Sr2CrNbO6 (C2/m) (at 6 GPa) was studied in HSE06 (remark: not the ground state), where its frequency of the lowest Γ-point optical mode (negative values denote imaginary frequencies) equals 40.49 1/cm. tetragonal Y3Rh2Ag (P4/mmm, tetragonal) (biaxially strained by -0.75% in the (001) plane) was studied in HSE06 (remark: without LO-TO splitting), where its maximum zone-center phonon frequency (no LO-TO splitting) equals 203 1/cm. CdCuSi (F-43m) was studied in SevenNet-l3i5 (machine-learned potential), where its formation energy per atom equals 0.3 eV atom⁻¹. monoclinic ordered Sn0.5Ge0.5S0.5Te0.5 (Pm, monoclinic) was studied in PBEsol, where its volume per atom equals 27 Å^3/atom. Within GAM, rhombohedral CdInPSe (R3m, rhombohedral) is found to have a hole effective mass (harmonic mean over directions) of 0.158 mₑ, an arithmetic mean of the Voigt and Reuss shear moduli of 23.65 GPa, a Young's modulus E in the Hill approximation of 60.64 GPa, an elastic modulus C11 of 83.19 GPa and an elastic modulus C12 of 29.56 GPa. tetragonal FePt2Ni (P4/mmm, tetragonal) (under uniaxial strain of -2.25% in the [001] direction) was studied in EAM (force field), where its elastic strain energy equals 1.013 meV/atom and its applied uniaxial stress (σ > 0 for tension) equals -1.030 GPa. Within PBEsol, Hg4SSeTe2 (I-42m) (+1.2% uniaxial strain along [110]) (remark: without LO-TO splitting) is found to have a maximum zone-center phonon frequency (no LO-TO splitting) of 231 1/cm. Within SevenNet-l3i5 (machine-learned potential), L12 TiPd3 (Pm-3m, cubic) (biaxially strained by -1% in the (001) plane) is found to have a frequency of the lowest Γ-point optical mode (negative values denote imaginary frequencies) of 56.12 1/cm.